First-principles data

Crystal  Case  Method  Remark  Result
two-atom system of uncharged Zr and Ba in free space  unrestricted formalism, lowest electronic state obtained  scalar-relativistic MP2  less sure, as one determinant describes the pair poorly; unlike r2SCAN's  number of spin-up minus spin-down electrons with the atoms 2.4 Å apart 2
two-atom system of uncharged V and Se in free space  unrestricted formalism, lowest electronic state obtained  scalar-relativistic CCSD(T)  unlike r2SCAN's  number of spin-up minus spin-down electrons with the atoms 1 Å apart 1; number of spin-up minus spin-down electrons with the atoms 1.5 Å apart 1
two-atom system of uncharged Be and S in free space  unrestricted formalism, lowest electronic state obtained  scalar-relativistic Hartree-Fock  unlike r2SCAN's  number of spin-up minus spin-down electrons with the atoms 0.07 Å apart 0.00
isolated Ge⁰–Ge⁰ atom pair  unrestricted formalism, lowest electronic state obtained  scalar-relativistic LDA  unlike r2SCAN's  number of spin-up minus spin-down electrons with the atoms 0.5 Å apart 0.00; number of spin-up minus spin-down electrons with the atoms 1.8 Å apart 0.00